Calculated properties

Compound  Symmetry  Case  Method  Result
trigonal DyLuCu2O4  P-3m1  -  r²SCAN, over all directions  electron effective mass 0.73 electron masses
Ni3Ga4Si3  Im-3m  -  r2SCAN  density 6.41 g/cm³; energy above competing phases 233 meV/atom; cohesive energy 4.04 eV/atom; states at Fermi level 0.43 per eV per atom
rhombohedral barium cyanamide  R-3m  -  r²SCAN+rVV10  volume 20.2 Å³ per atom
orthorhombic AlSi2C2N  Cmc2_1  -  HSE06  bulk modulus in HSE06 224 GPa; shear modulus in HSE06 169 GPa; Young's modulus in HSE06 404 GPa
scheelite-type BaMoO4  I41/a  -  r²SCANh  magnetic moment 0.00 μB per atom
tetragonal Sr3Al2Hf2SiO12  I4_1/acd  -  r²SCAN+U ΔSCF, scaled to measurement  estimated energy of Ce³⁺'s lowest 4f-5d absorption 2.86 eV
rhombohedral MnNi3Al4  R-3m  (01-15) surface  r2SCAN  work function 4.56 eV
monoclinic BYF  C2/m  -  G₀W₀@r²SCAN  theoretical band gap by G0W0 11.57 eV